Calculations on Pt5Sn (C2/m) with DFT-r2SCAN (remark: without LO-TO splitting) yield a top optical phonon of 185 cm⁻¹.
Calculations on ZrTiSnS<sub>6</sub> (P3m1, #156) (under uniaxial strain of -1% in the [11-20] direction) with r²SCAN+D3(BJ) (remark: without LO-TO splitting) yield a top optical phonon of 378 cm⁻¹.
With DFT-HSE06, we obtain for Mg2PdNi (P4/mmm) (remark: without LO-TO splitting) a top optical phonon of 320 cm⁻¹.
Calculations on Si<sub>5</sub>CGe<sub>4</sub> (R3m, #160) (under uniaxial strain of -3% in the [0001] direction) with SevenNet-l3i5 (machine-learned potential) (remark: without LO-TO splitting) yield a top optical phonon of 710 cm⁻¹.
Calculations on L10 AuCu (P4/mmm, #123) with DFT-r2SCAN (remark: without LO-TO splitting) yield a top optical phonon of 191 cm⁻¹.
Calculations on HfCdGa<sub>2</sub> (P4/mmm, #123) with PET-OMat-S (machine-learned potential) (remark: without LO-TO splitting) yield a top optical phonon of 184 cm⁻¹.
With PET-MAD-S 1.6 (machine-learned potential), we obtain for Y<sub>3</sub>LuCo<sub>4</sub> (Cm, #8) (at 2.5 gigapascals) (remark: without LO-TO splitting) a top optical phonon of 290 cm⁻¹.
Calculations on full-Heusler MnCo<sub>2</sub>Ge (under uniaxial strain of +1.6% in the [111] direction) with DFT-r2SCAN (remark: without LO-TO splitting) yield a top optical phonon of 284 cm⁻¹.
Calculations on KGdTe<sub>2</sub> (R-3m, #166) with DFT-PBEsol (remark: without LO-TO splitting) yield a top optical phonon of 145 cm⁻¹.
With DFT-r2SCAN, we obtain for RuNiCuGa (F-43m, #216) (remark: without LO-TO splitting) a top optical phonon of 244 cm⁻¹.
Calculations on Ti2NiPd (P4mm) with DFT-PBEsol (remark: without LO-TO splitting) yield a top optical phonon of 282 cm⁻¹.
Calculations on Cs<sub>5</sub>CuO<sub>2</sub>Te (P4/mmm, #123) (at 0.5 gigapascals) with DFT-PBEsol (remark: without LO-TO splitting) yield a top optical phonon of 617 cm⁻¹.
Calculations on Bi<sub>2</sub>ScO<sub>4</sub>F (C2/m, #12) with r²SCAN+D3(BJ)-ATM (remark: without LO-TO splitting) yield a top optical phonon of 546 cm⁻¹.
Calculations on Ba<sub>2</sub>CuNiO<sub>4</sub> (C2/m, #12) ((001)-plane biaxial strain: -3%) with SevenNet-l3i5+D3(BJ) (machine-learned potential) (remark: without LO-TO splitting) yield a top optical phonon of 575 cm⁻¹.
Calculations on SiSn (P6<sub>3</sub>mc, #186) ((0001)-plane biaxial strain: -1.5%) with GFN1-xTB (tight binding) (remark: without LO-TO splitting) yield a top optical phonon of 369 cm⁻¹.
With DFT-r2SCAN, we obtain for WPd<sub>3</sub> (I4/mmm, #139) (at 5 gigapascals) (remark: without LO-TO splitting) a top optical phonon of 236 cm⁻¹.
With DFT-r2SCAN, we obtain for CdHgZn<sub>2</sub>Se<sub>4</sub> (P-42m, #111) (sheared by +1.5% between the [110] and [001] axes) (remark: without LO-TO splitting) a top optical phonon of 198 cm⁻¹.
With rVV10, we obtain for PH<sub>4</sub>Br (P4/nmm, #129) (sheared by +4.5% between the [100] and [001] axes) (remark: without LO-TO splitting) a top optical phonon of 2384 cm⁻¹.
With MACE-MPA-0 (machine-learned potential), we obtain for Mg2CaBN3 (P63/mmc) (-0.5% biaxial strain in the (0001) plane) (remark: without LO-TO splitting) a top optical phonon of 1780 cm⁻¹.
Calculations on Na<sub>2</sub>InGaTe<sub>4</sub> (I-42m, #121) with DFT-PBEsol (remark: without LO-TO splitting) yield a top optical phonon of 221 cm⁻¹.
With PET-OMat-S (machine-learned potential), we obtain for Ga<sub>7</sub>P<sub>4</sub>As<sub>2</sub>Sb (R3m, #160) (remark: without LO-TO splitting) a top optical phonon of 358 cm⁻¹.
Calculations on HfNb5 (Cmmm) with PET-OMat-S (machine-learned potential) (remark: without LO-TO splitting) yield a top optical phonon of 182 cm⁻¹.
With DFT-r2SCAN, we obtain for TiAg (Pmma, #51) (remark: without LO-TO splitting) a top optical phonon of 220 cm⁻¹.
Calculations on VO<sub>2</sub> (Fm-3m, #225) with PET-OMat-S (machine-learned potential) (remark: without LO-TO splitting) yield a top optical phonon of 542 cm⁻¹. When VO2 (low-temperature phase, P21/c) is measured, the highest zone-centre phonon is 710 cm⁻¹ (infrared-active, E perpendicular to a_m, infrared spectroscopy).
With PET-OMat-S (machine-learned potential), we obtain for NiAu<sub>3</sub>Al<sub>8</sub> (Pm-3m, #221) (remark: without LO-TO splitting) a top optical phonon of 307 cm⁻¹.
Calculations on Au2SnSTe2 (P3m1) with PET-MAD-S 1.6 (machine-learned potential) (remark: without LO-TO splitting) yield a top optical phonon of 178 cm⁻¹.
Calculations on CsNaS (P-6m2, #187) with PET-OMAD-S (machine-learned potential) (remark: without LO-TO splitting) yield a top optical phonon of 243 cm⁻¹.
Calculations on CoPt<sub>2</sub>Ni (P4/mmm, #123) with DFT-r2SCAN (remark: without LO-TO splitting) yield a top optical phonon of 238 cm⁻¹.
Calculations on HfTaPt10 (C2/m) with CHGNet 0.3.0 (machine-learned potential) (remark: without LO-TO splitting) yield a top optical phonon of 142 cm⁻¹.
Calculations on NiV (Pm-3m, #221) with DFT (LDA) (remark: doubtful; without LO-TO splitting) yield a top optical phonon of 146 cm⁻¹.
With rVV10+SOC, we obtain for B2 PtAl (Pm-3m) (remark: without LO-TO splitting) a top optical phonon of 210 cm⁻¹.
Calculations on tetragonal LiAuMoO4 (I-4) with DFT-PBEsol (remark: without LO-TO splitting) yield a top optical phonon of 847 cm⁻¹.